At the HSE06 level, hexagonal ScInS₂ in P6₃/mmc, No. 194 ((0001) in-plane biaxial strain of -4.5%, no out-of-plane cell relaxation) shows a lowest optical phonon at the zone centre (negative if imaginary) of 35.60 cm⁻¹.
At the PBEsol level, tetragonal TiRuRhAl in P4mm, No. 99 shows an elastic constant C44 of 104.6 GPa, a Poisson's ratio (Hill average) of 0.290, a longitudinal speed of sound in a polycrystal of 6.585 km/s, a transverse speed of sound in a polycrystal of 3.582 km/s and an elastic Debye temperature of 496.9 K.